- Ba2Cu6As5 (No. 139): r2SCAN (remark: metallic, and in good metals electrons carry most of the heat) B/G ratio 2.39, longitudinal acoustic velocity 3.99 km s⁻¹, speed of sound (transverse waves) 2.07 km s⁻¹, Debye velocity 2.31 km s⁻¹, θD 256 K, amorphous limit of the lattice thermal conductivity 0.62 W/(m K)
- ScPSe2S2 (No. 2): r2SCAN+rVV10 B/G ratio 1.76, longitudinal acoustic velocity 3.62 km s⁻¹, speed of sound (transverse waves) 2.06 km s⁻¹, Debye velocity 2.29 km s⁻¹, θD 239 K, amorphous limit of the lattice thermal conductivity 0.53 W/(m K)